Within one-shot HSE06 on r2SCAN+rVV10 orbitals and geometries, a freestanding HfO2 membrane with (-111) faces and 6 cation layers, derived from the monoclinic P21/c polymorph (unpassivated, 44 Å² cell containing 2 Sc_Hf and 1 oxygen vacancy, dopants in the first cation layer at the surface) (remark: the same calculation in r2SCAN+rVV10 missed its lab check) is found to have a segregation energy from the film's middle (negative if favorable) of -0.662 eV per Sc.